[HSE06] Ti3Ta2Ru4Co [P4mm], neutral Ti-on-Ta antisite (site 1 of 2), 40-atom cell, from the pure elements (remark: doubtful: it includes the strain energy of another functional's geometry): ΔE_f = -1.3 eV
[r2SCAN] Pd5AgSn3 [P63/mcm], neutral Pd vacancy (11-fold site), 36-atom cell, from the pure elements: ΔE_f = 0.8 eV